Calculated properties

Crystal  Functional  Volume added by the dopant [Å³]  Energy left once the dopant is taken out [eV]  Volume change left once the dopant is taken out, in size [Å³]
B-on-Si defect in atomic layer 2 (site 1, next to 4 Si atoms) of the Si/amorphous Ti₀.₅₀Si₀.₅₀ junction, sample 23  r2SCAN meta-GGA  -9.98  8e-05  0.11